Relaxed structures from a DFT study of these cases:
- C on O's site with added H near the interface of amorphous Al2O3 on amorphous InGaZnO4
- C on O's site near the interface of amorphous Al2O3 on amorphous InGaZnO4

They can include metastable forms and reference structures, such as a clean host or a free molecule. Learned potentials proposed many of the starting structures, and made any amorphous part.

A periodic cell (Al52CGa20HIn20O157Zn20, charge +4, net moment 1 μB), relaxed in r2SCAN:
271
Lattice="11 0 0 0 11 0 0 0 25.6374" pbc="T T T"
O 7.432 9.252 0.276
O 0.452 10.104 0.265
In 2.427 3.856 0.355
In 9.415 9.585 0.641
Zn 3.38 0.605 0.702
Zn 6.231 10.592 0.811
O 5.907 7.049 0.907
In 3.506 7.418 1.039
O 5.655 3.049 1.115
Ga 5.536 5.008 1.077
O 3.734 5.33 1.141
In 0.062 6.24 1.226
O 1.394 7.836 1.16
O 9.135 4.235 1.25
Zn 10.774 3.127 1.545
O 3.471 9.849 1.526
O 10.824 1.218 1.605
O 2.87 2.22 1.657
Zn 1.579 9.668 1.909
O 0.82 4.566 2.267
O 9.246 6.923 2.257
H 8.249 1.84 2.466
O 5.947 0.182 2.608
Ga 5.859 2.049 2.589
O 8.948 10.385 2.572
Zn 8.206 4.463 2.941
O 6.339 5.186 2.859
In 6.33 7.311 3.008
O 4.246 7.654 2.978
O 7.677 2.359 3.052
Ga 10.453 0.322 3.195
C 9.308 7.387 3.449
Ga 2.886 2.058 3.475
In 4.31 9.823 3.5
O 0.577 9.795 3.58
O 1.281 6.834 3.704
O 4.696 2.517 3.908
O 2.927 0.314 4.008
Ga 1.488 4.94 3.959
O 8.247 7.417 4.145
Ga 0.017 8.063 4.227
In 7.555 10.463 4.182
O 1.733 3.067 4.426
O 6.101 8.991 4.369
Zn 3.063 7.132 4.491
O 10.147 1.4 4.626
O 9.038 4.345 4.647
Zn 5.24 4.866 4.619
O 3.332 5.224 4.722
Zn 8.196 2.481 5.109
Zn 1.904 10.167 5.16
O 3.347 8.828 5.272
O 6.836 0.935 5.559
Ga 5.382 2.08 5.644
Zn 10.789 3.201 5.557
O 6.438 3.624 5.562
O 0.749 4.935 5.741
O 8.866 10.079 5.757
O 5.96 6.329 6.018
O 10.978 8.237 6.029
In 7.905 5.219 6.177
In 2.595 3.971 6.391
In 5.237 8.371 6.395
O 3.822 2.144 6.567
In 10.051 0.556 6.71
O 9.277 2.558 6.806
O 1.019 10.662 6.797
Zn 0.261 6.376 6.863
O 4.84 10.448 6.934
In 9.022 8.4 6.989
O 1.096 2.615 7.206
Zn 2.294 1.054 7.343
O 9.34 6.334 7.302
In 6.775 10.885 7.63
O 1.707 7.269 7.712
O 7.081 8.712 7.658
Ga 1.02 8.988 7.814
O 3.979 4.388 7.875
Zn 5.601 5.432 7.886
O 7.416 4.618 8.126
O 8.677 0.379 8.358
O 6.108 1.859 8.38
O 4.513 8.232 8.425
Ga 4.41 2.656 8.503
In 8.056 2.649 8.564
O 10.318 8.91 8.635
Ga 4.107 10.155 8.653
O 3.391 1.061 8.99
Zn 2.96 7.277 9.084
O 2.318 9.605 9.063
In 0.378 2.903 9.15
Zn 8.916 5.548 9.2
O 0.239 0.866 9.535
O 9.544 3.699 9.659
O 5.628 6.128 9.667
In 6.305 8.16 9.688
O 5.741 10.345 9.667
O 1.899 3.846 10.053
Zn 1.949 0.081 10.244
O 8.18 7.182 10.182
Ga 9.954 7.901 10.184
O 4.646 3.282 10.319
O 10.823 6.335 10.293
In 9.496 0.187 10.406
Zn 6.04 1.197 10.478
O 7.939 1.652 10.588
Ga 4.56 5.146 10.825
O 3.091 6.514 10.797
Ga 3.027 2.838 11.208
O 9.784 9.351 11.319
In 1.204 5.307 11.519
O 2.185 1.313 11.691
In 9.073 2.971 11.781
O 3.221 9.442 11.842
Zn 7.41 6.351 11.943
Ga 4.109 7.586 12.027
O 5.754 8.567 11.959
O 5.149 1.241 12.192
O 10.953 3.637 12.23
O 3.156 4.319 12.28
O 5.355 6.031 12.307
O 8.033 4.631 12.419
Zn 4.845 10.374 12.41
O 10.042 1.019 12.474
Ga 0.841 1.244 12.943
Ga 9.712 8.894 13.102
O 8.18 7.79 13.208
O 0.464 8.22 13.333
Ga 2.165 9.137 13.334
O 0.779 5.524 13.611
O 3.146 7.409 13.553
Ga 5.915 1.998 13.655
O 7.79 2.193 13.71
Zn 4.314 4.907 13.655
Ga 6.564 8.472 13.758
O 1.329 10.736 13.899
O 5.842 3.785 14.039
Al 0.031 3.989 14.035
Al 7.668 4.11 14.074
O 6.152 10.233 14.07
O 0.847 2.43 14.308
Al 0.635 6.945 14.562
O 9.441 9.979 14.551
In 9.246 1.082 14.79
O 9.381 3.867 14.801
O 7.374 5.599 15.084
O 3.019 9.297 15.12
O 5.686 7.66 15.271
O 5.267 1.478 15.357
O 4.05 5.753 15.418
Al 3.543 7.57 15.36
O 10.147 7.238 15.459
Al 1.81 10.462 15.626
Al 6.106 10.957 15.678
O 2.999 3.436 15.777
O 1.879 6.817 15.766
Al 5.756 5.784 15.905
O 0.589 4.265 16.004
Al 8.621 6.502 15.997
Al 9.787 8.971 15.98
Al 1.341 2.523 16.055
Al 2.335 5.078 16.077
O 7.758 0.34 16.221
O 2.166 0.997 16.3
Al 4.545 2.807 16.371
O 8.183 8.249 16.381
O 0.372 9.67 16.406
O 10.458 1.905 16.482
Al 9.784 3.636 16.639
O 5.679 4.152 16.802
O 5.491 9.791 16.844
Al 6.506 8.274 16.952
O 8.043 2.861 17.213
O 8.921 5.205 17.189
O 3.872 7.704 17.288
O 6.594 6.438 17.425
Al 7.251 4.377 17.598
Al 7.847 1.207 17.76
O 2.35 5.25 17.845
Al 4.119 9.341 17.847
O 2.642 10.169 17.761
O 4.213 1.949 17.873
O 1.477 2.591 18.04
Al 2.559 1.055 18.122
Al 0.897 9.582 18.121
Al 2.669 6.895 18.326
O 10.306 3.597 18.507
Al 10.827 1.823 18.619
O 1.27 7.912 18.591
O 6.439 0.598 18.677
O 6.752 8.548 18.744
O 10.142 9.12 18.671
O 9.247 0.879 18.785
Al 1.16 4.275 18.761
O 0.786 0.23 18.853
Al 7.201 6.83 19.148
O 7.433 4.724 19.336
Al 9.41 5.023 19.33
O 8.943 6.805 19.34
Al 5.012 1.541 19.406
Al 10.643 7.484 19.398
O 0.177 5.685 19.472
O 4.534 9.369 19.644
Al 9.419 10.363 19.68
Al 6.35 10.024 19.77
O 3.307 0.893 19.867
O 3.525 6.727 19.87
O 2.132 4.114 20.291
O 0.417 1.979 20.449
O 5.834 2.848 20.422
O 5.986 6.431 20.394
O 7.934 10.188 20.55
Al 0.899 0.249 20.729
Al 6.097 4.661 20.733
Al 4.83 7.788 20.71
O 5.521 0.354 20.915
O 2.009 9.792 20.886
Al 3.698 10.481 20.933
Al 2.988 5.488 21.005
O 9.569 4.695 21.089
O 10.966 7.641 21.123
O 10.358 10.465 21.126
Al 1.386 3.001 21.443
O 6.145 8.766 21.558
Al 6.445 1.694 21.683
Al 0.064 5.799 21.662
O 4.411 4.689 21.766
Al 1.608 8.19 21.781
O 1.823 6.347 21.971
O 3.608 8.198 22.007
Al 7.597 9.515 22.134
O 8.138 2.106 22.195
Al 8.657 3.84 22.262
O 7.076 4.699 22.285
O 2.754 2.382 22.413
O 0.613 4.084 22.526
O 0.927 0.506 22.58
O 3.806 10.856 22.788
Al 4.135 3.336 22.881
Al 10.606 10.219 22.864
O 9.067 9.043 23.021
O 5.543 2.238 23.121
O 7.045 10.966 23.161
Al 2.438 0.863 23.285
O 10.3 6.063 23.293
O 0.782 8.906 23.327
Al 4.138 7.998 23.639
Al 8.314 1.162 23.741
Al 6.62 5.69 23.663
Al 5.311 10.795 23.72
Al 9.435 7.458 23.789
O 9.248 3.812 23.944
O 5.253 6.694 23.969
Al 10.983 4.405 24.113
O 7.748 6.987 24.177
O 9.845 0.384 24.262
O 5.337 9.147 24.367
O 4.027 3.424 24.64
O 2.825 8.051 24.774
O 2.083 0.841 24.963
Al 5.617 2.51 25.008
Al 1.074 8.495 25.048
O 7.497 1.985 25.091
O 6.594 4.564 25.071
Al 6.486 7.925 25.084
O 0.38 2.832 25.241
O 5.137 0.722 25.265
O 1.013 5.308 25.259
O 10.258 7.83 25.347
Al 0.351 0.984 25.442
Ga 8.212 3.674 25.443

A periodic cell (Al52CGa20HIn20O157Zn20, charge +5), relaxed in r2SCAN:
271
Lattice="11 0 0 0 11 0 0 0 25.6374" pbc="T T T"
O 7.476 9.283 0.22
O 0.541 10.141 0.249
In 2.48 3.871 0.389
In 9.448 9.736 0.445
Zn 3.435 0.605 0.678
O 5.817 7.086 0.8
Zn 6.283 10.591 0.815
In 3.657 7.468 0.963
Ga 5.595 5.167 1.054
O 1.518 7.849 1.147
O 5.738 3.141 1.158
O 3.762 5.342 1.22
O 9.081 4.229 1.266
In 0.222 6.264 1.314
Zn 10.675 3.122 1.516
O 3.493 9.866 1.544
O 10.913 1.219 1.621
O 2.92 2.214 1.658
O 9.23 6.949 1.852
Zn 1.598 9.667 1.89
O 0.846 4.477 2.26
H 7.526 7.728 2.461
O 8.924 10.356 2.497
O 5.923 0.167 2.606
Ga 5.984 2.034 2.572
C 8.562 7.474 2.742
Zn 8.09 4.224 2.938
O 6.332 5.312 2.946
O 4.153 7.659 3.016
Ga 10.376 0.316 3.119
O 7.668 2.283 3.182
Ga 2.885 2.028 3.454
O 0.467 9.741 3.519
In 4.32 9.817 3.51
O 0.861 6.764 3.624
O 4.713 2.518 3.882
O 8.948 7.762 3.927
O 2.921 0.303 4.017
Ga 1.312 4.841 3.991
In 5.836 7.063 4.087
In 7.542 10.498 4.132
Zn 4.924 4.49 4.153
Zn 2.726 7.142 4.212
Ga 10.813 8.128 4.267
O 6.11 9.061 4.378
O 1.723 2.997 4.464
O 9.257 4.203 4.488
O 3.17 5.239 4.577
O 10.239 1.234 4.698
Zn 8.455 2.202 4.902
Zn 1.728 10.236 5.051
O 3.033 8.784 5.153
O 6.743 0.894 5.646
Zn -0.001 2.957 5.602
O 6.255 3.953 5.566
Ga 5.506 2.249 5.673
O 0.749 4.92 5.828
O 8.814 10.044 5.771
O 5.33 6.704 6.081
O 10.865 8.227 6.059
In 8.341 4.695 6.217
In 2.644 4.022 6.404
O 3.894 2.21 6.538
O 9.229 2.565 6.747
O 1.007 10.694 6.768
In 9.982 0.464 6.891
Zn 0.317 6.46 6.856
In 4.119 8.22 6.894
In 8.862 8.358 7.05
Zn 2.485 0.975 7.205
O 1.205 2.607 7.22
O 4.374 10.323 7.219
O 9.318 6.274 7.284
Zn 5.643 5.396 7.545
O 1.913 7.466 7.599
In 6.466 10.791 7.619
Ga 0.956 9.08 7.786
O 3.984 4.431 7.922
O 7.006 8.738 7.853
O 7.353 4.442 7.989
O 8.445 0.333 8.348
O 6.021 1.841 8.355
Ga 4.362 2.683 8.539
In 8.02 2.513 8.595
O 10.271 8.891 8.595
O 3.287 1.138 9.034
O 4.261 8.27 9.003
In 0.355 3.056 9.094
Ga 3.932 10.181 9.1
O 10.93 0.986 9.181
Zn 8.478 5.526 9.16
O 2.041 9.691 9.235
O 5.943 6.106 9.393
O 9.478 3.789 9.589
Zn 2.378 7.479 9.559
In 6.312 8.174 9.772
O 5.68 10.431 9.8
Zn 1.606 0.383 10.031
O 1.883 3.902 10.074
Ga 10.102 7.891 10.21
O 8.393 7.096 10.255
In 9.392 0.155 10.372
O 4.639 3.346 10.354
O 0.576 6.854 10.367
Zn 5.999 1.263 10.538
Ga 4.8 5.229 10.524
O 7.897 1.693 10.598
O 3.277 6.344 10.823
Ga 3.008 2.91 11.264
O 9.8 9.356 11.307
O 2.102 1.355 11.569
In 1.327 5.316 11.678
In 9.124 2.958 11.772
O 3.379 9.325 11.813
Ga 4.237 7.501 12.033
O 5.903 8.49 11.97
Zn 7.562 6.379 12.064
O 10.123 1.01 12.22
O 5.123 1.246 12.242
O 10.972 3.675 12.246
O 5.478 5.928 12.15
O 8.121 4.623 12.438
Zn 4.927 10.342 12.428
O 2.922 4.128 12.596
Ga 0.853 1.218 12.905
Ga 9.804 8.978 13.124
O 8.297 7.829 13.256
Ga 2.252 9.093 13.284
O 0.517 8.251 13.393
Zn 4.379 4.864 13.535
O 3.213 7.336 13.516
Ga 5.97 1.992 13.668
O 7.859 2.156 13.682
O 0.629 5.58 13.663
Ga 6.678 8.489 13.816
O 1.453 10.734 13.814
O 5.913 3.785 14.023
Al 0.018 3.982 14.073
Al 7.723 4.104 14.085
O 6.214 10.241 14.065
O 0.664 2.317 14.338
Al 0.625 6.982 14.646
O 9.511 10.06 14.572
In 9.292 1.156 14.909
O 9.383 3.803 14.862
O 7.434 5.625 15.052
O 3.072 9.263 15.066
O 5.713 7.652 15.242
Al 3.607 7.539 15.33
O 5.323 1.481 15.361
O 4.112 5.718 15.355
O 10.175 7.284 15.581
Al 1.879 10.459 15.567
O 3.022 3.398 15.744
Al 6.154 10.96 15.687
O 1.945 6.796 15.754
Al 5.805 5.759 15.869
O 0.632 4.242 15.99
Al 2.416 5.055 16.043
Al 9.806 9.03 16.041
Al 1.356 2.505 16.058
Al 8.622 6.539 16.053
O 7.797 0.341 16.254
O 2.199 0.992 16.269
O 8.163 8.309 16.335
Al 4.572 2.803 16.365
O 0.442 9.695 16.361
O 10.492 1.901 16.575
Al 9.8 3.628 16.697
O 5.719 4.148 16.785
O 5.514 9.791 16.822
Al 6.504 8.271 16.95
O 8.059 2.846 17.241
O 8.934 5.197 17.202
O 3.937 7.697 17.269
O 6.66 6.435 17.39
Al 7.272 4.365 17.618
O 2.699 10.19 17.727
Al 7.866 1.198 17.802
O 2.465 5.224 17.81
Al 4.155 9.339 17.842
O 4.25 1.954 17.869
O 1.518 2.595 18.034
Al 2.6 1.06 18.108
Al 0.963 9.607 18.075
Al 2.711 6.887 18.294
O 10.316 3.57 18.53
Al 10.852 1.816 18.616
O 1.356 7.964 18.578
O 10.171 9.115 18.567
O 6.453 0.578 18.685
Al 1.185 4.303 18.682
O 6.755 8.538 18.734
O 0.827 0.232 18.841
O 9.275 0.859 18.799
O 0.17 5.741 19.125
Al 7.227 6.832 19.15
O 7.471 4.736 19.345
Al 9.466 5.067 19.284
Al 10.698 7.475 19.32
Al 5.04 1.535 19.409
O 8.958 6.843 19.352
O 4.559 9.376 19.632
Al 9.456 10.323 19.647
Al 6.375 10.011 19.782
O 3.346 0.894 19.861
O 3.531 6.734 19.867
O 2.046 4.195 20.29
O 5.879 2.843 20.41
O 5.991 6.425 20.371
O 0.434 1.969 20.459
O 7.977 10.169 20.533
Al 0.924 0.252 20.718
Al 6.124 4.658 20.721
Al 4.855 7.792 20.679
O 5.556 0.352 20.929
O 2.037 9.822 20.886
Al 3.732 10.48 20.936
Al 3.01 5.495 21.004
O 9.701 4.755 21.067
O 0.056 7.567 21.059
O 10.409 10.405 21.088
Al 1.371 3.034 21.436
O 6.181 8.769 21.525
Al 6.487 1.702 21.681
O 4.43 4.66 21.736
Al 1.668 8.198 21.746
Al 0.13 5.822 21.784
O 1.893 6.355 22.033
O 3.635 8.262 21.955
Al 7.624 9.524 22.124
O 8.188 2.139 22.181
Al 8.736 3.88 22.222
O 7.143 4.723 22.247
O 2.755 2.396 22.385
O 0.906 0.51 22.604
O 0.649 4.095 22.586
Al 10.639 10.186 22.83
O 3.824 10.883 22.795
Al 4.148 3.328 22.876
O 9.099 9.047 23.016
O 5.558 2.226 23.123
O 7.088 10.996 23.141
Al 2.443 0.879 23.261
O 0.826 8.897 23.288
O 10.336 6.08 23.362
Al 6.656 5.72 23.614
Al 4.185 8.057 23.578
Al 8.34 1.2 23.734
Al 5.343 10.87 23.715
O 5.288 6.734 23.822
Al 9.465 7.477 23.831
O 9.272 3.829 23.934
Al 0.006 4.394 24.17
O 7.781 7 24.185
O 9.835 0.355 24.328
O 5.375 9.198 24.333
O 4.049 3.437 24.643
O 2.884 8.092 24.731
O 2.144 0.91 24.951
Al 5.651 2.568 25.035
O 6.593 4.596 25.03
Al 1.136 8.508 25.017
O 7.509 2.018 25.071
Al 6.506 7.957 25.05
O 5.187 0.759 25.297
O 0.373 2.837 25.259
O 1.05 5.303 25.306
O 10.342 7.923 25.325
Al 0.427 1.01 25.45
Ga 8.209 3.705 25.422

A periodic cell (Al52CGa20HIn20O157Zn20, charge +5), relaxed in r2SCAN:
271
Lattice="11 0 0 0 11 0 0 0 25.6374" pbc="T T T"
O 7.436 9.249 0.203
In 9.399 9.713 0.231
O 0.487 10.079 0.196
In 2.442 3.853 0.391
Zn 3.424 0.595 0.707
O 5.755 7.046 0.737
Zn 6.18 10.511 0.779
Ga 5.548 5.146 1.036
In 3.62 7.441 1.012
O 1.45 7.785 1.142
O 5.803 3.119 1.165
O 9.066 4.214 1.212
O 3.716 5.306 1.237
In 0.109 6.231 1.347
Zn 10.664 3.092 1.514
O 3.437 9.816 1.519
O 10.766 1.16 1.554
O 2.881 2.208 1.675
Zn 1.563 9.612 1.84
O 0.747 4.465 2.322
O 5.733 0.183 2.481
O 9.177 6.727 2.495
O 8.988 10.18 2.486
Ga 6.034 2.012 2.573
Zn 8.157 4.848 2.783
O 6.28 5.354 2.867
H 9.115 9.29 2.854
O 4.258 7.659 3.027
Ga 10.47 0.272 3.114
O 7.695 1.694 3.32
Ga 2.954 2.061 3.483
O 0.543 9.75 3.508
In 4.288 9.82 3.493
C 9.21 7.322 3.627
O 1.062 6.755 3.669
O 4.787 2.561 3.883
O 2.95 0.341 4.045
Ga 1.347 4.852 4.025
Zn 4.976 4.571 4.149
In 6.043 7.191 4.059
O 9.169 4.369 4.324
Zn 2.9 7.112 4.293
Ga 10.946 8.096 4.267
In 7.401 10.774 4.26
O 8.239 7.243 4.446
O 6.097 9.217 4.382
O 1.779 3.016 4.491
O 10.395 1.252 4.631
Zn 8.828 2.487 4.574
O 3.216 5.212 4.637
Zn 1.765 10.281 5.089
O 3.054 8.817 5.154
O 6.308 4.027 5.534
O 8.873 10.06 5.608
Ga 5.551 2.341 5.694
Zn 0.205 2.882 5.762
O 6.595 0.884 5.863
O 0.757 4.905 5.866
O 5.342 6.764 6.029
O 10.914 8.264 6.063
In 8.37 4.741 6.166
In 2.712 4.088 6.475
O 3.962 2.292 6.6
O 9.326 2.63 6.611
In 9.948 0.469 6.787
O 1.006 10.747 6.786
Zn 0.332 6.478 6.871
In 4.144 8.264 6.899
In 8.85 8.375 6.933
Zn 2.64 0.919 7.233
O 1.357 2.623 7.327
O 9.332 6.299 7.267
O 4.26 10.371 7.3
Zn 5.69 5.45 7.494
O 1.925 7.495 7.601
In 6.402 10.838 7.717
O 7.022 8.795 7.818
Ga 0.944 9.111 7.781
O 7.387 4.439 7.941
O 4.046 4.501 7.998
O 8.474 0.39 8.287
O 6.04 1.879 8.518
In 8.072 2.528 8.548
Ga 4.377 2.724 8.602
O 10.241 8.907 8.555
O 4.287 8.27 9.013
O 3.325 1.159 9.11
In 0.39 3.076 9.146
Zn 8.486 5.542 9.125
O 10.949 1.027 9.239
Ga 3.911 10.155 9.201
O 2.016 9.691 9.269
O 5.992 6.122 9.363
Zn 2.365 7.484 9.549
O 9.493 3.809 9.563
In 6.356 8.183 9.751
O 5.698 10.419 9.834
Zn 1.626 0.416 10.039
O 1.909 3.953 10.102
O 8.394 7.106 10.239
Ga 10.096 7.91 10.167
In 9.418 0.168 10.373
O 4.633 3.392 10.411
O 0.563 6.865 10.354
Zn 6.026 1.313 10.546
Ga 4.802 5.268 10.467
O 7.945 1.692 10.579
O 3.282 6.369 10.813
Ga 3.007 2.948 11.306
O 9.802 9.36 11.291
O 2.105 1.387 11.591
In 1.322 5.348 11.687
In 9.127 2.962 11.765
O 3.4 9.348 11.793
Zn 7.569 6.377 12.041
Ga 4.257 7.516 12.012
O 5.923 8.496 11.967
O 5.487 5.94 12.115
O 5.142 1.252 12.237
O 10.978 3.669 12.235
O 10.106 1.001 12.284
O 8.125 4.625 12.435
Zn 4.972 10.345 12.407
O 2.887 4.155 12.648
Ga 0.853 1.221 12.911
Ga 9.811 8.973 13.105
O 8.309 7.817 13.249
Ga 2.268 9.1 13.269
O 0.528 8.256 13.388
Zn 4.395 4.89 13.5
O 3.229 7.35 13.496
Ga 5.964 2.005 13.67
O 7.847 2.165 13.68
O 0.588 5.591 13.658
Ga 6.689 8.479 13.809
O 1.46 10.731 13.807
O 5.908 3.799 14.024
Al 0.018 3.98 14.065
Al 7.725 4.102 14.079
O 6.224 10.23 14.062
O 0.672 2.323 14.341
Al 0.62 6.988 14.643
O 9.508 10.043 14.561
In 9.293 1.141 14.869
O 9.384 3.798 14.857
O 7.437 5.616 15.056
O 3.069 9.257 15.066
O 5.714 7.643 15.236
O 4.109 5.712 15.345
Al 3.608 7.533 15.317
O 5.32 1.475 15.357
O 10.175 7.279 15.587
Al 1.869 10.449 15.556
O 1.947 6.787 15.739
Al 6.154 10.952 15.678
O 3.015 3.386 15.751
Al 5.801 5.744 15.858
O 0.629 4.236 15.996
Al 2.417 5.046 16.034
Al 9.797 9.023 16.03
Al 1.352 2.496 16.055
Al 8.624 6.53 16.053
O 7.797 0.332 16.241
O 2.186 0.977 16.268
O 8.158 8.298 16.334
Al 4.566 2.791 16.36
O 0.434 9.685 16.357
O 10.482 1.885 16.566
Al 9.794 3.612 16.687
O 5.709 4.136 16.783
O 5.509 9.784 16.817
Al 6.495 8.258 16.94
O 8.052 2.837 17.238
O 8.932 5.186 17.205
O 3.934 7.687 17.266
O 6.651 6.422 17.387
Al 7.263 4.355 17.608
O 2.692 10.176 17.735
Al 7.862 1.185 17.788
O 2.46 5.214 17.805
Al 4.151 9.329 17.835
O 4.24 1.932 17.858
O 1.509 2.576 18.036
Al 2.59 1.043 18.101
Al 0.955 9.59 18.068
Al 2.706 6.876 18.287
O 10.309 3.551 18.525
Al 10.841 1.797 18.605
O 1.347 7.947 18.574
O 10.162 9.097 18.564
O 6.451 0.564 18.681
Al 1.175 4.288 18.666
O 6.743 8.527 18.729
O 0.811 0.212 18.841
O 9.262 0.841 18.799
O 0.16 5.724 19.117
Al 7.215 6.82 19.142
O 7.457 4.721 19.337
Al 9.454 5.051 19.265
Al 10.686 7.458 19.31
Al 5.027 1.516 19.392
O 8.945 6.828 19.351
O 4.548 9.36 19.634
Al 9.441 10.303 19.638
Al 6.366 9.998 19.775
O 3.333 0.878 19.856
O 3.515 6.72 19.868
O 2.03 4.174 20.282
O 5.851 2.835 20.385
O 5.976 6.412 20.364
O 0.419 1.942 20.467
O 7.968 10.133 20.536
Al 0.908 0.227 20.714
Al 6.108 4.644 20.698
Al 4.839 7.776 20.686
O 5.548 0.339 20.924
O 2.016 9.797 20.886
Al 3.711 10.463 20.926
O 9.695 4.727 21.05
Al 2.998 5.472 20.995
O 0.04 7.541 21.053
O 10.392 10.374 21.086
Al 1.362 3.013 21.43
O 6.16 8.75 21.539
Al 6.453 1.708 21.657
O 4.412 4.639 21.735
Al 1.654 8.162 21.735
Al 0.118 5.788 21.766
O 1.877 6.324 22.028
O 3.607 8.239 21.959
O 8.161 2.112 22.149
Al 7.607 9.499 22.127
Al 8.72 3.852 22.194
O 7.131 4.695 22.22
O 2.734 2.373 22.397
O 0.895 0.461 22.616
O 0.638 4.066 22.586
Al 10.636 10.139 22.813
O 3.803 10.863 22.777
Al 4.125 3.314 22.884
O 5.544 2.227 23.11
O 9.08 9.015 23.055
O 7.072 10.957 23.15
Al 2.429 0.854 23.272
O 10.32 6.037 23.347
O 0.781 8.824 23.298
Al 6.619 5.683 23.581
Al 4.143 8.02 23.584
Al 8.307 1.187 23.7
Al 5.319 10.838 23.695
O 5.268 6.713 23.769
Al 9.433 7.41 23.824
O 9.25 3.782 23.909
Al 10.979 4.36 24.165
O 7.75 6.954 24.168
O 9.804 0.333 24.294
O 5.329 9.172 24.336
O 4.027 3.413 24.657
O 2.851 8.02 24.746
O 2.124 0.87 24.965
Al 5.635 2.539 25.03
O 6.552 4.558 24.994
Al 6.465 7.916 25.02
Al 1.105 8.413 25.018
O 7.492 1.984 25.052
O 5.142 0.744 25.257
O 0.351 2.799 25.253
O 0.98 5.269 25.34
Al 0.399 0.974 25.42
Ga 8.169 3.677 25.388
O 10.259 7.807 25.378
